When In4Al2PSb5 (space group No. 156) is calculated with PBEsol, the K0 is 49 GPa.
When Co2TiAl (space group No. 123) is calculated with r2SCAN (remark: without LO-TO splitting), the highest Γ-point phonon frequency is 365 cm-1.
We ran HSE12s on ZrAgGa (space group Amm2) and found that its average volume per atom is 18 Å³ per atom.
When SrGa3Si (space group No. 107) (cell parameters taken from SrAl3Si) is calculated with r2SCAN, the theoretical VBM–CBM gap is 0.0 eV.